With r²SCAN with semicore states, we obtain for an O atom (bonded to 3 In at 2.04 to 2.11 Å) in reduced-density amorphous InGaZnO4 (ρ = 5.53 g cm⁻³) (defect-free, quenched sample 2) (remark: such values missed their lab check; a learned potential made the glass) a ¹⁷O C_Q of 5.08 MHz.